Simulation summary

## HfPtSSe3 (Cm), nanosheet, 4 layers thick
HSEsol results
remark: doubtful
EA: 4.74 eV

## Al4PAs2Sb (Cm), (010) surface, 6.1 Å film
optB88-vdW results
EA: 4.82 eV